Calculated properties

Ni_Al substitutional defect at the coincidence interface between NiAl(110) and O-terminated SiO2(0001) (α-quartz), substituting on the most compressed Al site, one antisite atom per 1.74 nm², matched at 15:8 surface cells, rotated by 30°, SiO2 strained by 2.9% and 0.8% by DFT (r2SCAN) (remark: not checked against measurements; an idealized interface, with no sites tried inside the SiO2; the partner has distorted) => solute segregation energy, referenced to a substitutional site in bulk NiAl (negative values favour segregation) 1.54 eV